Computed values

monoclinic dysprosium sesquioxide, oxygen vacancy defect (v(O)), crystallographic site 4i, (x, y, z) = (0.03, 0, 0.66); r²SCAN with HSE06 band edges; number of unpaired electrons in the +2 charge state: 0.00; number of unpaired electrons in the +1 charge state: 1; number of unpaired electrons in the 0 charge state: 0.00; number of unpaired electrons in the -1 charge state: 1; number of unpaired electrons in the -2 charge state: 0.00
Ba2InSbSe5 (Cmc21), (100) surface, ending in Ba2InSbSe5 over Ba2InSbSe5, from the bulk band edges; r²SCAN+rVV10; IP: 4.6 eV
magnesium monoxide (MgO), complex of titanium at the magnesium position and scandium at the magnesium position (Ti(Mg)–Sc(Mg)); r²SCAN; lowest energy found relative to the nearest-neighbour configuration for defects 4.21 Å apart in charge state +3: -0.16 eV
SiTe3 (Pnma), (100) face, terminated by 2 Te over Te; r²SCAN+rVV10; vacuum work function: 5.0 eV
AlGeO3 (P-31m), carbon at the oxygen position (C(O)); r²SCAN with HSE06 band edges; (4+/2+) charge transition level above the VBM: 0.03 eV; (4+/2+) charge transition level below the CBM: 5.01 eV; (2+/+) charge transition level above the VBM: 1.20 eV; (2+/+) charge transition level below the CBM: 3.83 eV; (+/0) charge transition level above the VBM: 1.46 eV; (+/0) charge transition level below the CBM: 3.57 eV
Co3Ni7 (C2/m), (010) surface, ending in Co3Ni7 over Co3Ni7; r²SCAN; surface energy γ: 2.5 J/m²
Na3NdSc2Te6 (C2/m), F on Te's site, site 8j at 0.25 0.18 0.27, in the growth that favours it most; r²SCAN+rVV10 with HSE06 band edges; midgap formation energy: 0.55 eV
monoclinic GaAlO3 (C2/m), interstitial H, in the growth that favours it most; r²SCAN with HSE06 band edges (remark: further charges may be stable); E_form at the VBM (q = +1): -1.93 eV; E_form at the VBM (q = -1): 6.52 eV
Ca4Al2Si2O11 (C2), P on Si's site; r²SCAN with HSE06 band edges; (+/−) charge transition level above the VBM: 4.83 eV; (+/−) charge transition level below the CBM: 1.74 eV; (−/3−) charge transition level above the VBM: 5.21 eV; (−/3−) charge transition level below the CBM: 1.36 eV
CuGa2AsTe2 (I-4m2), Cu vacancy, in the growth that favours it most; r²SCAN+rVV10 with HSE06 band edges; midgap formation energy: -0.19 eV
brownmillerite-type C2A, lithium at the calcium position (Li(Ca)); r²SCAN with HSE06 band edges (remark: further charges may be stable); (0/−) charge transition level above the VBM: 1.09 eV; (0/−) charge transition level below the CBM: 4.21 eV
Sr2VN3 (C2/c), molybdenum at the vanadium position (Mo(V)); HSE (remark: further charges may be stable); (+/0) charge transition level above the VBM: 2.34 eV; (+/0) charge transition level below the CBM: 0.19 eV
t-zirconium(IV) oxide, molybdenum interstitial defect (Mo(i)); r²SCAN with HSE06 band edges (remark: further charges may be stable); 300 K emission peak width (FWHM) for capture of a CBM electron by the +3 charge state: 0.56 eV
K3BAs2 (C2/c), silicon at the boron position (Si(B)); r²SCAN+rVV10 with HSE06 band edges; (+/0) charge transition level above the VBM: 0.43 eV; (+/0) charge transition level below the CBM: 1.68 eV; (0/−) charge transition level above the VBM: 1.28 eV; (0/−) charge transition level below the CBM: 0.83 eV
Sr2P2Se6 (P2_1/c), neutral strontium vacancy defect (v(Sr)), strontium-rich environment; r²SCAN+rVV10; formation energy: 7.6 eV
aluminum orthotantalate (AlTaO4) (C2/m), aluminum antisite on the tantalum site (Al(Ta)); r²SCAN with HSE06 band edges; (2+/+) charge transition level above the VBM: 0.06 eV; (2+/+) charge transition level below the CBM: 5.68 eV; (+/−) charge transition level above the VBM: 1.52 eV; (+/−) charge transition level below the CBM: 4.22 eV; (−/2−) charge transition level above the VBM: 2.66 eV; (−/2−) charge transition level below the CBM: 3.08 eV